First-principles data

- tetragonal bismuth oxytelluride (Bi₂O₂Te) (I4/mmm): DFT-HSE06 electronic permittivity 12.6, refractive index 3.54, birefringence 0.540, reflectance below the gap 0.314, electronic polarisability 19.3 Å³ per formula unit
- Ba2SrWO6 (R-3): DFT-HSE06 electronic permittivity 3.91, refractive index 1.98, birefringence 0.010, reflectance below the gap 0.108, electronic polarisability 18.6 Å³ per formula unit
- Mg2Cd2TeSe3 (C2): r2SCAN and r2SCAN+rVV10 electronic permittivity 5.41, ionic permittivity 2.86, refractive index 2.33, birefringence 0.005, reflectance below the gap 0.159, electronic polarisability 32.7 Å³ per formula unit
- trigonal copper(I) phosphate (Cu₃PO₄) (P-3m1): DFT-r2SCAN electronic permittivity 4.66, ionic permittivity 9.76, refractive index 2.16, birefringence 0.051, reflectance below the gap 0.134, electronic polarisability 11.9 Å³ per formula unit
- monoclinic Sr₂DyMoO₆ (P2₁/c): r2SCAN+U and HSE06 electronic permittivity 4.48, ionic permittivity 22.8, refractive index 2.12, birefringence 0.032, reflectance below the gap 0.128, electronic polarisability 17.8 Å³ per formula unit
- cubic Cr₄SiSe₈ (F-43m): r2SCAN and PBEsol+U electronic permittivity 13.3, ionic permittivity 2.08, refractive index 3.64, birefringence 0.000, reflectance below the gap 0.324, electronic polarisability 54.2 Å³ per formula unit
- monoclinic AgZrO(PO₄) (C2/c): DFT-HSE06 electronic permittivity 3.43, refractive index 1.85, birefringence 0.127, reflectance below the gap 0.089, electronic polarisability 11.4 Å³ per formula unit
- monoclinic C₉H₁₁MnN₉O₂ (C2/c): DFT-HSE06 electronic permittivity 3.00, refractive index 1.73, birefringence 0.419, reflectance below the gap 0.072, electronic polarisability 29.3 Å³ per formula unit